First-principles data

Formula  System  Method  Remark  ²⁹Si isotropic hf coupling (Axx + Ayy + Azz)/3 [MHz]  Silicon-29 dipolar hyperfine coupling constant (A∥ − A_iso)/2 [MHz]
silicon (Si)  boron at a substitutional site next to indium at a substitutional site, charge -1, spin 1/2, about C3v symmetry, nucleus: Si with 4 Si at 2.35 to 2.36 Å, 6.25 Å from the atom with the most spin, mean of 3 alike  DD-PBE0 on HSE06 geometries  the isotropic part lacks core polarization  -4.38  -2.87